Calculated properties

1. gas-phase ion-pair formation e⁻ + GeMe2(OMe)2 → GeMe2(OMe)⁺ + OCH3⁻ + e⁻: B2GP-PLYP-D3(BJ)//ωB97X-D3(BJ) (remark: not checked against measurements) thermochemical threshold Eth(0 K) 8.86 eV
2. gas-phase dissociative electron attachment e⁻ + InH2(OiPr) → InH(OiPr) + H⁻: CCSD(T)//ωB97X-D3(BJ) (remark: not checked against measurements) thermochemical threshold Eth(0 K) 2.23 eV
3. the gas-phase dissociative ionization e⁻ + SnHMe2 → SnHMe⁺ (rearranged) + CH3 + 2 e⁻: ωB97M-V//ωB97X-D3(BJ) (remark: not checked against measurements) thermochemical threshold Eth(0 K) 8.85 eV
4. gas-phase ion-pair formation e⁻ + Ni(allyl)2 → Ni(allyl)⁺ + allyl⁻ + e⁻: r2SCAN-D4//ωB97X-D3(BJ) (remark: not checked against measurements) thermochemical threshold Eth(0 K) 9.93 eV
5. the gas-phase dissociative ionization e⁻ + Sn(NH2) → Sn + NH2⁺ + 2 e⁻: CCSD(T)//ωB97X-D3(BJ) (remark: not checked against measurements; an atom's spin-orbit lowering may be too small) thermochemical threshold Eth(0 K) 14.14 eV
6. gas-phase dissociative ionization e⁻ + Si(nBu)Cl3 → SiCl3⁺ + nBu + 2 e⁻: PBE0-D3(BJ)//ωB97X-D3(BJ) (remark: not checked against measurements) thermochemical threshold Eth(0 K) 11.70 eV
7. gas-phase dissociative electron attachment e⁻ + ZnEt(nBu) → Zn(nBu) + C2H5⁻: r2SCAN-D4//ωB97X-D3(BJ) (remark: not checked against measurements) thermochemical threshold Eth(0 K) 3.04 eV
8. gas-phase ion-pair formation e⁻ + TeH(OEt) → TeH⁻ + OEt⁺ (rearranged) + e⁻: ωB97M-V//ωB97X-D3(BJ) (remark: not checked against measurements) thermochemical threshold Eth(0 K) 6.23 eV
9. gas-phase dissociative electron attachment e⁻ + Mg(tBu)Cl → Mg(tBu)⁻ + Cl: r2SCAN-D4//ωB97X-D3(BJ) (remark: not checked against measurements) thermochemical threshold Eth(0 K) 3.83 eV
10. polar dissociation of an isolated ZrCl(NH2)2 molecule to Zr(NH2)2⁺ and Cl⁻ by electron impact: ωB97M-V//ωB97X-D3(BJ) (remark: not checked against measurements) thermochemical threshold Eth(0 K) 7.87 eV
11. the gas-phase dissociative ionization e⁻ + MnMe(CO)4 → MnMe(CO)3 + CO⁺ + 2 e⁻: PBE0-D3(BJ)//ωB97X-D3(BJ) (remark: not checked against measurements; a ground state's spin is unsure) thermochemical threshold Eth(0 K) 15.46 eV
12. gas-phase dissociative ionization e⁻ + Zn(NHMe)2 → Zn(NHMe)⁺ + NHMe + 2 e⁻: PBE0-D3(BJ)//ωB97X-D3(BJ) (remark: not checked against measurements; a ground state's spin is unsure) thermochemical threshold Eth(0 K) 10.73 eV
13. gas-phase ion-pair formation e⁻ + WCp2 → WCp⁺ + Cp⁻ + e⁻: PBE0-D3(BJ)//ωB97X-D3(BJ) (remark: not checked against measurements; a ground state's spin is unsure) thermochemical threshold Eth(0 K) 10.33 eV
14. gas-phase dissociative electron attachment e⁻ + IrMeCl → IrCl + CH3⁻: CCSD(T)//ωB97X-D3(BJ) (remark: not checked against measurements; a ground state's spin is unsure) thermochemical threshold Eth(0 K) 2.63 eV
15. gas-phase dissociative ionization e⁻ + Si(iPr)F3 → SiF3 + iPr⁺ + 2 e⁻: ωB97M-V//ωB97X-D3(BJ) (remark: not checked against measurements) thermochemical threshold Eth(0 K) 11.31 eV
16. reaction TaCl(NH2)(g) + e⁻ → TaCl(g) + NH2⁻(g): ωB97M-V//ωB97X-D3(BJ) (remark: not checked against measurements; a ground state's spin is unsure; spin-contaminated) thermochemical threshold Eth(0 K) 3.92 eV
17. the gas-phase dissociative electron attachment e⁻ + TaPhF4 → TaPhF3⁻ + F: PBE0-D3(BJ)//ωB97X-D3(BJ) (remark: not checked against measurements) thermochemical threshold Eth(0 K) 4.83 eV
18. TiBr2⁻ formation by electron attachment to gas-phase TiClBr2 with loss of a neutral chlorine atom: B2GP-PLYP-D3(BJ)//ωB97X-D3(BJ) (remark: not checked against measurements; a ground state's spin is unsure) thermochemical threshold Eth(0 K) 3.09 eV
19. polar dissociation of an isolated CoOF2 molecule to CoOF⁺ and F⁻ by electron impact: ωB97M-V//ωB97X-D3(BJ) (remark: not checked against measurements; unsure, as CCSD(T) disagrees; a ground state's spin is unsure; spin-contaminated) thermochemical threshold Eth(0 K) 10.63 eV
20. dissociative ionization of gas-phase TaH2F2 by electron impact to give TaH2F⁺ + F + 2e⁻: PBE0-D3(BJ)//ωB97X-D3(BJ) (remark: not checked against measurements) thermochemical threshold Eth(0 K) 14.45 eV
21. the gas-phase dissociative electron attachment e⁻ + Co(acac)3 → Co(acac)2⁻ + acac, acac: acetylacetonato: r2SCAN-D4//ωB97X-D3(BJ) (remark: not checked against measurements; a ground state's spin is unsure) thermochemical threshold Eth(0 K) 2.13 eV
22. EI fragmentation Bi(OH)2 + e⁻ → [OH]⁺ + Bi(OH) + 2e⁻ (gas phase): B2GP-PLYP-D3(BJ)//ωB97X-D3(BJ) (remark: not checked against measurements) thermochemical threshold Eth(0 K) 15.65 eV
23. the gas-phase dissociative ionization e⁻ + CF2=CFCH=CH2 → CH2CHCFCF⁺ (rearranged) + F + 2 e⁻, parent molecule: 1,1,2-trifluoro-1,3-butadiene: PBE0-D3(BJ)//ωB97X-D3(BJ) thermochemical threshold Eth(0 K) 12.28 eV
24. gas-phase ion-pair formation e⁻ + BH(OEt) → BH⁻ + OEt⁺ (rearranged) + e⁻: CCSD(T)//ωB97X-D3(BJ) (remark: not checked against measurements) thermochemical threshold Eth(0 K) 11.21 eV